DFT results

When monoclinic H4 La4 O14 Tc3 in C2 is calculated with r2SCAN+rVV10, the E_f is -2.4 eV per atom.
We ran r2SCAN+rVV10 on monoclinic F1 Nb1 O4 Se1 in P2_1/c and found that its E_f is -2.0 eV per atom.
We ran r2SCAN on orthorhombic Mn1 Pr2 Te5 Tl1 in Pbam and found that its E_f is -1.1 eV per atom.
When trigonal ordered Sc0.4Ga0.6N in P3m1 (spin-restricted) is calculated with r2SCAN, the E_f is -1.2 eV per atom.